crystal & symmetry & case & theory & remark & result \\
\hline
fluorite CeO$_{2}$ & - & As$_{\mathrm{O}}$ & r2SCAN with HSE06 band edges & a lower state may be missing; a further charge may be stable; this method missed its lab check & lowest stable charge 1 e \\
oxygen vacancy in 1:1:4 amorphous In-Ga-Zn oxide (In:Ga:Zn cation ratio) & - & 156-atom cell, configuration 3 & r2SCAN + transition-state theory & a learned potential made the glass; not checked against measurements & log10 of the defect's diffusivity in cm²/s (charge +2, at 100 °C) -19.1; log10 of the defect's diffusivity in cm²/s (charge +2, at 200 °C) -15.3; log10 of the defect's diffusivity in cm²/s (charge +2, at 300 °C) -12.8; log10 of the defect's diffusivity in cm²/s (charge +2, at 400 °C) -11.1 \\
amorphous ternary oxide containing indium and zinc in a mole ratio of 1 to 1 & - & Zn atom (neighbours O at 1.96, 1.98 and 2.15 Å; H at 1.61 Å; nearest metal Zn at 2.89 Å; 1.61 Å from the defect) at an O vacancy holding two H (charge 0; as two H on metals; the missing O was bonded to 2 In and 1 Zn; nearest metals Zn at 1.9 Å, In at 2.0 Å, In at 2.1 Å, In at 3.1 Å and In at 3.4 Å) & r²SCAN & not checked against measurements; a learned potential made the glass; includes a lasting rearrangement of the glass; with the core hole its sign may differ & initial-state Zn 1s binding-energy shift (relative to its element's mean in the defect-free film) 0.76 eV; initial-state Zn 1s binding-energy shift (relative to the same atom without the defect) 0.67 eV \\
alpha-Al2O3 & R-3c & interstitial Cu, charge +2, spin 1/2, about Ci symmetry, nucleus: O with 4 Al at 1.91 to 2.07 Å and 1 Cu at 1.93 Å, 1.93 Å from the atom with the most spin, mean of 4 alike & HSE06 & - & principal ¹⁷O hyperfine value (smallest in size) -17.9 MHz; principal ¹⁷O hyperfine value (middle in size) -17.9 MHz; principal ¹⁷O hyperfine value (largest in size) -60.6 MHz; core-polarization part of the isotropic ¹⁷O hyperfine coupling 10.9 MHz \\
the gas-phase dissociation ZnEt(nPr)⁺ → Zn(nPr)⁺ + C2H5 & - & - & ωB97M-V//ωB97X-D3(BJ) & not checked against measurements & dissociation energy at 0 K 1.54 eV \\
gaseous Rh(acac)(C2H4) & - & name: (acetylacetonato)(ethylene)rhodium & ωB97M-V//ωB97X-D3(BJ) & - & change in the cation's energy on relaxing from the neutral's geometry -0.21 eV; change in the anion's energy on relaxing from the neutral's geometry -0.57 eV \\
bare NiSi(010), in the setting Pnma, whose b is the shortest axis & - & F atom (in C4F6, which has no bond to the surface; bonded to C; F-C 1.30 Å; one of 2 alike) of reacted octafluorocyclobutane (split into C4F6 (with no bond to the surface) and 2 × F (on Si)), coverage 0.89 per nm² & r2SCAN on r2SCAN+rVV10 geometries & the thin slab distorts; the surface is metastable, as it has a lower form; other products may be lower & Bader charge of F (ground state) -0.66 e \\
MoC & P$\bar{6}$m2 & Al$_{\mathrm{i}}$ & r²SCAN & - & Bader charge of Al 2.11 e; magnetic moment of Al 0.0 μB; relaxation volume 14.4 Å³; shortest Al-C distance 1.84 Å; shortest Al-Mo distance 2.32 Å \\